Simulation summary

[r2SCAN+rVV10] I-4 BPO4(100) on P42/mnm TiO2(110): ideal work of separation (W_sep) = 0.966 J/m^2, shortest nearest-neighbour distance across the interface = 1.48 Å, interface dipole potential = 2.41 eV